At the TASK level, vacant N site near the junction of Si3N4 with the (001) surface of Si (3.2 Å into the amorphous Si3N4 from interface 1, at a site bonded to 3 Si) (remark: one site in one model; a metastable level in HSE06; the same calculation in HSE06 missed its lab check) shows an E(+1/0) − EV, with EV of Si of 0.46 eV.

At the HSE06 level, an O vacancy near the interface of HfO2/SiO2 on Si(001) (2.2 Å into the amorphous SiO2 from interface 4, the lower (001) face of Si against SiO2, at a site bonded to 2 Si) (remark: one site in one model; one charge is only metastable; a nearby site is lower; a lower state of another sort isn't counted; this method missed its lab check) shows an E(+2/+1) − EV, with EV of Si of -0.67 eV, a (+2/+1) charge transition level below the CBM of Si of 1.80 eV, a +2/+1 trap level above the valence band edge of amorphous HfO2 of 2.54 eV, a conduction band minimum of amorphous HfO2 minus the (+2/+1) charge transition level of 3.01 eV, a +2/+1 trap level above the valence band edge of amorphous SiO2 of 3.13 eV and a conduction band minimum of amorphous SiO2 minus the (+2/+1) charge transition level of 4.34 eV.

According to TASK, interstitial hydrogen near the Si(001)/SiO2 interface (model 3) (8.3 Å into the Si from interface 1, bonded to 2 Si at charge +1, bonded to 1 Si at charge -1) (remark: one site in one model; a metastable level in HSE06; the same calculation in HSE06 missed its lab check) has an E(+1/0) − EV, with EV of Si of 0.65 eV and an E(0/-1) − EV, with EV of Si of 0.56 eV.

According to TASK, vacant N site near the junction of Si4O5N2 with the (001) surface of Si (1.9 Å into the amorphous Si4O5N2 from interface 2, at a site bonded to 3 Si) (remark: one site in one model; one charge is only metastable; a lower state of another sort isn't counted; the same calculation in HSE06 missed its lab check) has an E(0/-1) − EV, with EV of Si of 1.30 eV.